Computed values

Ti2TaIr (No. 131) by vdW-DF-C09 (remark: doubtful: it includes the strain energy of another functional's geometry) => energy relative to the Ama2 structure 5.27 meV/atom